Simulation summary

LDA run on GeAlSbSe (P3m1) finished: minimum optical phonon frequency ω_min at the Γ point (imaginary modes negative) = 51.94 cm-1
PBEsol run on ordered GaP0.8Sb0.2 (R3m), under 1.5 GPa finished: minimum optical phonon frequency ω_min at the Γ point (imaginary modes negative) = 38.48 cm-1
r2SCAN run on In3Al3As2Sb4 (P3m1) finished: minimum optical phonon frequency ω_min at the Γ point (imaginary modes negative) = 27.22 cm-1
r2SCAN run on Ba2SiO4 (I4/mmm) (remark: doubtful: two programs disagree under PBEsol) finished: minimum optical phonon frequency ω_min at the Γ point (imaginary modes negative) = -264.1 cm-1